Calculated properties

Task: estimate the HSE06 result for a (001)-oriented PbVO3Cl surface [Pnma, #62] (t_film = 10.7 Å).
Answer: valence band maximum below the vacuum level 8.04 eV

Q: What does WC give for a (001)-oriented Fe4PdNi7 surface [P-1, #2] (t_film = 18.4 Å) (remark: doubtful: it includes the strain energy of another functional's geometry)?
A: The surface energy σ is 2.76 J/m^2.

Q: What does v2-sregTM give for a neutral vacant N site in Hf3N [P6_322, #182] (24-atom host supercell)?
A: The density of states N(E) averaged over approximately EF ± 0.4 eV is 0.605 states/eV per atom.

Task: estimate the r2SCAN+SOC result for a neutral Ar interstitial defect in Ba4ZnAl [P4/mmm, #123] (relative to the pure elements, supercell of 24 atoms) (remark: doubtful: it includes the strain energy of another functional's geometry).
Answer: formation energy E_f 1.39 eV

Q: What does r2SCAN give for CoAuIn3 [P3m1, #156]?
A: The lattice constant a is 4.516 Å and the c-axis lattice parameter is 5.531 Å.

Q: What does PBEsol give for Ni5Ga2Si [I4/mmm, #139]?
A: The single-crystal elastic constant C33 is 248.5 GPa, the single-crystal elastic constant C44 is 107.0 GPa, the Poisson's ratio from the Hill-averaged bulk and shear moduli is 0.336, the vL (polycrystal) is 5.921 km s⁻¹, the speed of sound (shear waves, polycrystal) is 2.944 km s⁻¹ and the elastic-constant Debye temperature TD is 440.4 K.

Q: What does HISS give for a (100)-oriented Sc4SiPS2 surface [I-4m2, #119] (t_film = 13.1 Å) (remark: doubtful)?
A: The workfunction is 3.37 eV.

Q: What does PBEsol give for Cu substituting for Ni in 2H-barium nickelate [P6_3/mmc, #194] (1-in-6 replacement)?
A: The energy of substitution is 2.15 eV.

Task: estimate the LDA result for AlP3 [R-3m, #166].
Answer: density of states N(E) averaged over approximately EF ± 0.2 eV 0.079 states/eV per atom

Q: What does LDA give for a neutral vacant N site (site 4 of 8) in SnSi5N8 [Pm, #6] (28-atom host supercell) (remark: doubtful: the moment doesn't fit the electron count, so bands are partly filled on this k-mesh)?
A: The net magnetic moment of the simulation cell (spin only) is 0.716 μB and the largest single-site spin moment (m_max) is 0.137 μB.

Task: estimate the r2SCAN result for MnAgIn2Se2S2 [Fmm2, #42] (remark: doubtful: it includes the strain energy of another functional's geometry).
Answer: excess enthalpy over a mechanical mixture of I-42m MnAgIn2Se4 and I-42m MnAgIn2S4 0.051 meV/atom

Task: estimate the PBEsol result for Si substituting for Bi (3-fold site) in HP-bismuth oxide (1-in-16 replacement) (remark: doubtful).
Answer: net magnetic moment of the simulation cell (spin only) 0.218 μB and largest single-site spin moment (m_max) 0.008 μB

Q: What does SevenNet-l3i5 (machine-learned potential) give for the (101) surface of W2Co [I4/mcm] (3.7 Å film)?
A: The surface energy σ is 4.49 J/m^2.

Q: What does HSE12s give for the (10-10) surface of Y6PdBi2 [P-62m] (21.7 Å film)?
A: The density of states N(E) averaged over approximately EF ± 0.2 eV is 0.954 states/eV per atom.

Q: What does PBEsol give for TiW3O8 [P2, #3]?
A: The average volume per atom is 10.8 Å^3/atom.

Q: What does r2SCAN give for a neutral vacant Al site (site 2 of 2) in ZnAl4O7 [C2/c, #15] (48-atom host supercell)?
A: The mean outward relaxation of the nearest neighbours around the defect is 0.229 Å and the largest displacement of a host atom is 0.430 Å.

Q: What does r2SCAN give for a (010)-oriented In3BAs2Sb2 surface [Cm, #8] (t_film = 8.4 Å)?
A: The average nearest-neighbor distance is 2.395 Å, the height difference between the highest and lowest nuclei in the film is 7.108 Å and the minimum nearest-neighbour distance is 2.009 Å.

Q: What does r2SCAN give for Li3MnPt4Sn4 [P-43m, #215] (remark: not the ground state)?
A: The incompressibility is 92 GPa.

Q: What does HSE06 give for Sn substituting for Mo in cubic perovskite BaMoO3 [Pm-3m, #221] (1-in-8 replacement)?
A: The density of states N(E) averaged over approximately EF ± 0.4 eV is 0.239 states/eV per atom.

Task: estimate the r2SCAN result for Mn12Co12WGe11 [P-62m, #189].
Answer: density of states N(E) averaged over approximately EF ± 0.4 eV 0.618 states/eV per atom, spin polarisation near the Fermi level -16.73 % and largest single-site spin moment (m_max) 3.350 μB

Task: estimate the BEEF-vdW result for Ti substituting for Zr in Sc2ZrN3 [P-3m1, #164] (1-in-4 replacement).
Answer: energy of substitution 0.38 eV

Task: estimate the HSE06 result for Ni substituting for Pd (next to 4 Nb and 8 Pd) in ScNbPd6 [P4/mmm, #123] (1-in-24 replacement).
Answer: energy of substitution 0.61 eV

Q: What does PBEsol give for Al6N5P [R3, #146]?
A: The average volume per atom is 11.8 Å^3/atom.

Q: What does vdW-DF-cx give for a (010) film of Li2PbO3 (about 14 Å thick)?
A: The E_vac − E_CBM is 4.36 eV.